Calculations on B at an interstitial site (B_i) in 3R-MoS2 with r²SCAN+rVV10 (remark: the spin is unsure; a lower state may be missing) yield a local moment on the B atom (charge -2, in its PAW sphere) of 0.00 μB.